DFT results

MeNH2 adsorbed on fluorinated monoclinic HfO2(-111), with 18.3 F per nm², associative (non-dissociative) adsorption at 0.76 nm⁻²; rev-vdW-DF2//r2SCAN+rVV10 (remark: not checked against measurements; the surface is metastable, as it has a lower form; a bond of the surface opens); E$_{ad}$ (negative values indicate attraction to the surface) -1.42 eV
cyclo[CH2CH2CH2CH2CH2CH2] adsorbed on Mo(110); optB88-vdW//rev-vdW-DF2 (remark: the same calculation in rev-vdW-DF2 missed its lab check); adsorption energy, with more negative values meaning stronger binding -0.72 eV; formation energy relative to CH$_4$(g) and H$_2$(g) 3.11 eV
NH adsorbed on the α-cristobalite SiO$_2$ (101) surface with 2.4 OSiMe3 nm⁻² and 2.4 OH nm⁻², associative (non-dissociative) adsorption at 0.61 nm⁻²; HSE06-D3//r2SCAN+rVV10 (remark: not checked against measurements; one of several forms of this termination; at best metastable, as a reacted form is lower in r2SCAN+rVV10); E$_{ad}$ (negative values indicate attraction to the surface) -0.39 eV
PH$_3$ adsorbed on Cl-terminated Si(100)-(2×1) with one Cl per dimer atom, associative (non-dissociative) adsorption at 0.85 nm⁻²; RPA@PBEsol//r2SCAN+rVV10 (remark: not checked against measurements); E$_{ad}$ (negative values indicate attraction to the surface) -0.12 eV
MoCl$_5$ on F- and NH-terminated β-Si$_3$N$_4$(0001) (6.0 and 6.0 per nm², respectively), associative (non-dissociative) adsorption at 0.67 nm⁻²; r2SCAN+rVV10 (remark: not checked against measurements); E$_{ad}$ (negative values indicate attraction to the surface) -0.65 eV
MoOCl$_4$ adsorbate on a hydroxylated α-Al$_2$O$_3$(0001) surface with a bridging OH coverage of 15.3 per nm², associative (non-dissociative) adsorption at 0.73 nm⁻²; r2SCAN+rVV10 (remark: not checked against measurements; a bond of the surface opens); E$_{ad}$ (negative values indicate attraction to the surface) -0.92 eV
N$_2$H$_4$ adsorbed on the (111) face of rhodium with an existing adlayer of 1.3 acac/nm², 1.57 nm² cell, acac: acetylacetonate; r2SCAN+rVV10//rev-vdW-DF2 (remark: the same calculation in rev-vdW-DF2 missed its lab check on clean surfaces; the slab's lower magnetic state isn't used); adsorption energy, with more negative values meaning stronger binding -2.02 eV
HCOOH/MgO(100), clean surface, associative (non-dissociative) adsorption at 0.71 nm⁻²; ωB97M-V//r2SCAN+rVV10 (remark: at best metastable, as a reacted form is lower in r2SCAN+rVV10); E$_{ad}$ (negative values indicate attraction to the surface) -0.55 eV
NEt3 adsorbed on hydroxylated anatase TiO2(001), with 4.7 terminal OH per nm², associative (non-dissociative) adsorption at 0.78 nm⁻²; RPBE-D3//r2SCAN+rVV10 (remark: not checked against measurements; the real surface's reconstruction is left out; at best metastable, as a reacted form is lower in r2SCAN+rVV10); E$_{ad}$ (negative values indicate attraction to the surface) -0.92 eV